At the r²SCAN level, Cs2Sn2O3 (space group Pnma) shows a net magnetic moment μ of 0.00 μ_B/atom.
According to r2SCAN+rVV10, Sr2ThC6 (space group P-1) has a net magnetic moment μ of 0.00 μ_B/atom.
At the r2SCAN+D4 level, TiTe2 (space group P63mc) shows a net magnetic moment μ of 0.00 μ_B/atom.
According to GGA-PBE, Ba$_{2}$Ru (space group P$\bar{3}$m1) has a net magnetic moment μ of 0.00 μ_B/atom.
According to r2SCAN+rVV10, Th3N4 (space group R-3m) has a net magnetic moment μ of 0.00 μ_B/atom.
According to r²SCAN, Gd2CuAuPb2 (space group P3m1) has a net magnetic moment μ of 0.00 μ_B/atom.
According to r2SCAN+D4, BiAsO4 (space group I41/a) has a net magnetic moment μ of 0.00 μ_B/atom.
According to r²SCAN, YTiNbO$_{6}$ (space group Cm) has a net magnetic moment μ of 0.00 μ_B/atom.
At the r2SCAN+D4 level, tungsten dichloride dioxide (space group Pmc2$_{1}$) shows a net magnetic moment μ of 0.00 μ_B/atom.
According to GGA-PBEsol, Ag$_{9}$Au$_{2}$Sb (space group C2/m) has a net magnetic moment μ of 0.00 μ_B/atom.
According to r²SCAN, Sc$_{2}$Hf (space group C2/m) (remark: the magnetic order is undecided) has a net magnetic moment μ of 0.20 μ_B/atom.
At the r2SCAN+rVV10 level, CaLa$_{2}$Ir$_{2}$ (space group Cmmm) shows a net magnetic moment μ of 0.07 μ_B/atom.
At the r2SCAN+rVV10 level, cesium telluride (space group Pnma) shows a net magnetic moment μ of 0.00 μ_B/atom.
At the r2SCAN+rVV10 level, YInF6 (space group Pmn21) shows a net magnetic moment μ of 0.00 μ_B/atom.
At the r2SCAN+rVV10 level, thallium tungstate (space group P$\bar{3}$m1) shows a net magnetic moment μ of 0.00 μ_B/atom.
At the GGA-PBE level, LaPt (space group Cmcm) shows a net magnetic moment μ of 0.00 μ_B/atom.